DFT results

Crystal; Symmetry; Theory; Energy of formation [eV per atom]; expt.
trigonal Cd3SeS2; P-3m1; r2SCAN+rVV10; -0.71; -
triclinic Ca3ZrO5; P-1; r2SCAN; -3.34; -
rhombohedral SrThN2; R-3m; r2SCAN; -1.53; -
orthorhombic Li2SnV2O6; Pnma; r2SCAN+U; -2.31; -
orthorhombic BaZrSe2S; Pnma; r2SCAN+rVV10; -2.03; -
monoclinic Ag5S3; P21/m; r2SCAN+rVV10; -0.06; -
monoclinic CeTm2O4; C2/m; r2SCAN+U; -3.69; -
orthorhombic Ti2ReB3; Pnma; r2SCAN; -0.87; -
triclinic La12Cu5AlSi3Se9S19; P1; rev-vdW-DF2; -1.63; -
orthorhombic Zr2CoN; Cmcm; r2SCAN; -0.96; -
trigonal YNi4PSe4; P3; r2SCAN+rVV10; -0.81; -
Mg3RuO5; Pmma; r2SCAN; -2.33; -
cubic CoAl2; Fm-3m; r2SCAN; -0.19; -
AuGaSiF6; P1; r2SCAN; -2.70; -
tetragonal ScPtAl; I4mm; r2SCAN; -0.95; -
monoclinic MgSc3GeN5; Pm; r2SCAN; -1.52; -
trigonal Hf4VC3S2; P-3m1; PBEsol; -1.16; -
BaLaNbO5; P21/c; r2SCAN; -3.28; -
NaCl-type BaTe; -; r2SCAN; -2.12; formation enthalpy -269.6 kJ/mol
rhombohedral MgZnAlNbO6; R3; r2SCAN; -2.75; -
CaV2O6; C2/m; r2SCAN+rVV10; -2.86; formation enthalpy -2329.3 kJ/mol (single crystal, 298 K)
monoclinic Pb3Cu3(PO4)4; C2/c; r2SCAN+rVV10; -1.91; -
trigonal Ti3NbP5; P-3m1; r2SCAN+rVV10; -1.11; -
triclinic AgC2Sb; P-1; r2SCAN+rVV10; 0.04; -